Calculated properties

r2SCAN+rVV10 run on Zn0.64Sn0.29Ga0.07O1.325 glass (remark: a learned potential made the glass) finished: site-averaged Ga Born charge = 2.93 e, site-averaged O Born charge = -2.05 e, site-averaged Sn Born charge = 3.91 e, site-averaged Zn Born charge = 2.16 e
r2SCAN+rVV10 run on Sn0.78Al0.22O1.89 glass (remark: a learned potential made the glass) finished: site-averaged Al Born charge = 2.96 e, site-averaged O Born charge = -2.03 e, site-averaged Sn Born charge = 4.09 e
r2SCAN+rVV10 run on Y0.35Si0.3B0.2Al0.15O1.65 glass (remark: a learned potential made the glass) finished: site-averaged Al Born charge = 2.75 e, site-averaged B Born charge = 2.25 e, site-averaged O Born charge = -1.88 e, site-averaged Si Born charge = 3.19 e, site-averaged Y Born charge = 3.66 e
r2SCAN+rVV10 run on amorphous Al67La33 oxynitride with 38% N (remark: a learned potential made the glass) finished: site-averaged Al Born charge = 2.57 e, site-averaged La Born charge = 3.98 e, site-averaged N Born charge = -2.60 e, site-averaged O Born charge = -2.30 e
r2SCAN+rVV10 run on B-H-N glass (27 at.% H and 27 at.% N, balance B, ρ = 2.363 g/cm³) (remark: a learned potential made the glass; the glass is under strong stress) finished: site-averaged B Born charge = 1.28 e, site-averaged H Born charge = -0.06 e, site-averaged N Born charge = -2.11 e
r2SCAN+rVV10 run on Sn0.1Ge0.26Se0.64 glass (remark: a learned potential made the glass) finished: site-averaged Ge Born charge = 2.45 e, site-averaged Se Born charge = -1.42 e, site-averaged Sn Born charge = 2.73 e
r2SCAN+rVV10 run on amorphous Ge40S60 (remark: a learned potential made the glass) finished: site-averaged Ge Born charge = 2.36 e, site-averaged S Born charge = -1.57 e
r2SCAN+rVV10 run on aluminum hafnium oxynitride glass (Hf/(Al+Hf) = 0.17, N/(N+O) = 0.43) (remark: a learned potential made the glass) finished: site-averaged Al Born charge = 2.71 e, site-averaged Hf Born charge = 4.38 e, site-averaged N Born charge = -2.48 e, site-averaged O Born charge = -2.15 e
r2SCAN+rVV10 run on Ag0.15As0.15Sb0.2Se0.5 glass (remark: a learned potential made the glass) finished: site-averaged Ag Born charge = 1.05 e, site-averaged As Born charge = 1.17 e, site-averaged Sb Born charge = 3.25 e, site-averaged Se Born charge = -1.97 e
r2SCAN+rVV10 run on aluminum zirconium oxynitride glass (Zr/(Al+Zr) = 0.24, N/(N+O) = 0.4) (remark: a learned potential made the glass) finished: site-averaged Al Born charge = 2.77 e, site-averaged N Born charge = -2.59 e, site-averaged O Born charge = -2.23 e, site-averaged Zr Born charge = 4.59 e
r2SCAN+rVV10 run on amorphous Zr32Ge5Te63 oxide (remark: a learned potential made the glass) finished: site-averaged Ge Born charge = 3.84 e, site-averaged O Born charge = -2.24 e, site-averaged Te Born charge = 4.10 e, site-averaged Zr Born charge = 5.32 e
r2SCAN+rVV10 run on hafnium lanthanum silicon oxynitride glass (La/(Hf+La+Si) = 0.39, Si/(Hf+La+Si) = 0.11, N/(N+O) = 0.13) (remark: a learned potential made the glass) finished: site-averaged Hf Born charge = 4.65 e, site-averaged La Born charge = 4.20 e, site-averaged N Born charge = -2.95 e, site-averaged O Born charge = -2.48 e, site-averaged Si Born charge = 3.34 e
r2SCAN+rVV10 run on an amorphous solid of 5.0% Ga, 25.0% Ge, 70.0% Se by atoms (remark: a learned potential made the glass) finished: site-averaged Ga Born charge = 2.29 e, site-averaged Ge Born charge = 2.38 e, site-averaged Se Born charge = -1.00 e
r2SCAN+rVV10 run on Ge0.05Si0.26Se0.56S0.13 glass (remark: a learned potential made the glass) finished: site-averaged Ge Born charge = 2.25 e, site-averaged S Born charge = -1.38 e, site-averaged Se Born charge = -0.95 e, site-averaged Si Born charge = 2.31 e
r2SCAN+rVV10 run on amorphous Ge17Si14Se57Te12 (remark: a learned potential made the glass) finished: site-averaged Ge Born charge = 2.27 e, site-averaged Se Born charge = -1.21 e, site-averaged Si Born charge = 2.32 e, site-averaged Te Born charge = -0.08 e
r2SCAN+rVV10 run on amorphous Bi66Pb34 oxide (remark: a learned potential made the glass; the cells have voids) finished: site-averaged Bi Born charge = 3.67 e, site-averaged O Born charge = -2.52 e, site-averaged Pb Born charge = 2.76 e